Formula & Symmetry & System & Method & Result \\
\hline
AlMnY & P4/nmm & (1 0 0) face, film 10.5 angstroms in thickness & DFT-r2SCAN & work function φ 3.6 eV \\
Al8N5P3 & P3m1 & point defect Pb_{Al} (site 5 of 8), 4.17% Pb doping & DFT-PBE & cell length a 3.427 Å; unit cell dimension c 22.25 Å; average bond length at the dopant site (4 nearest neighbors) 2.587 Å; atomic volume change ΔΩ/Ω0 1.730 % \\